Computed values

Q: What does B3LYP give for GaBN2 in P-4m2?
A: The mean atomic volume is 8.5 A^3/atom.

Task: estimate the LDA result for FeSi in Pm-3m (at 6 GPa).
Answer: mean atomic volume 9.7 A^3/atom

Task: estimate the LDA result for IrRh3 in Cmmm.
Answer: mean atomic volume 13.4 A^3/atom

Task: estimate the GGA-PBEsol result for Ag2HgGeS4 in I-42m (-2% biaxial strain in the (001) plane).
Answer: mean atomic volume 22.2 A^3/atom

Q: What does PET-MAD-S 1.6 (machine-learned potential) give for Pt2Ni2CuRu3 in Fmmm (+1% biaxial strain in the (001) plane)?
A: The mean atomic volume is 13.1 A^3/atom.

Task: estimate the GGA-PBEsol result for Ba2PbSnSe3S in Pm (+1% uniaxial strain along [001]).
Answer: mean atomic volume 30.8 A^3/atom

Q: What does GFN1-xTB (tight binding) give for Cu2HgBr3I in P1?
A: The mean atomic volume is 30.0 A^3/atom.

Q: What does r²SCAN give for VTlF3 in Pm-3m?
A: The mean atomic volume is 14.6 A^3/atom.

Q: What does GGA-PBEsol give for Ta3TiCo2 in Fmm2?
A: The mean atomic volume is 14.8 A^3/atom.

Q: What does PET-OMAD-S (machine-learned potential) give for V2AuC in R3m?
A: The mean atomic volume is 12.1 A^3/atom.

Task: estimate the GGA-PBEsol result for ilmenite-type MnNiO3 in R-3 (-2% biaxial strain in the (0001) plane).
Answer: mean atomic volume 8.8 A^3/atom

Task: estimate the GGA-PBEsol result for ZnGa3Al4 in Imm2.
Answer: mean atomic volume 16.9 A^3/atom